DFT results

Crystal; System; Functional; Remark; Result
clean NiSi(010) with adsorbed BF₃, face indexed in Pnma with b the shortest axis; adsorbed as the whole molecule, 0.89 per square nanometre; r2SCAN+rVV10; "the thin slab distorts; the surface is metastable, as it has a lower form; at best metastable, as a reacted form is lower in r2SCAN+rVV10"; "Bader net charge on the adsorbed molecule or its fragments -0.07 e; adsorbate-induced work function change -0.06 eV"
PCl3 adsorbed on α-quartz SiO2(0001) with 9.7 geminal silanols per nm²; coverage 0.70 per nm², intact; r2SCAN+rVV10; -; "Bader net charge on the adsorbed molecule or its fragments 0.00 e; vacuum level shift ΔE_vac due to adsorption 0.05 eV"
Cl(ads) on Ru(0001) predosed with O to 11.8 atoms per nm²; slab cell with a surface area of 1.02 nm²; rev-vdW-DF2; -; "net adsorbate charge (Bader partitioning of the electron density) -0.32 e; change in work function due to adsorption -0.03 eV; highest harmonic wavenumber of the adsorbate 269 cm⁻¹"
Rh(acac)(CO)2 adsorbed on Rh(111) precovered with 3.8 NH per nm²; 1.57 nm² cell, acac: acetylacetonate; rev-vdW-DF2; -; "net adsorbate charge (Bader partitioning of the electron density) -0.46 e; change in work function due to adsorption 0.05 eV; highest harmonic wavenumber of the adsorbate 3039 cm⁻¹"